{"formula": "Ga4TeS3", "sg": "P3m1", "xc": "HSE06+D3(BJ)", "calculated widest gap near the Fermi level [eV]": 1.031, "calculated gap between filled and empty levels [eV]": 1.031}
{"formula": "L12 TiRh3", "case": "Rh-site Cu, doped with 4.17% copper", "xc": "r²SCAN", "density of states within about 0.4 eV of the Fermi level [states/eV per atom]": 0.816}
{"formula": "Mg2Pd10AlGa3", "sg": "Amm2", "xc": "PET-OMat-S (machine-learned potential)", "transverse speed of sound in a polycrystal [km/s]": 2.265, "elastic Debye temperature [K]": 305.3}
{"formula": "CaMg2Cu4", "case": "(100) film, about 8 Å thick (on the ordered crystal's own axes)", "xc": "optB88-vdW", "remark": "doubtful", "density of states within about 0.2 eV of the Fermi level [states/eV per atom]": 0.329}